First-principles data

Within HSE06, electrons in TbSF (P4/nmm) is found to have a Seebeck coefficient at 900 K (doping 1e+18 per cm³) of -522 μV/K, a Seebeck coefficient at 900 K (doping 1e+19 per cm³) of -325 μV/K and a Seebeck coefficient at 900 K (doping 1e+20 per cm³) of -145 μV/K.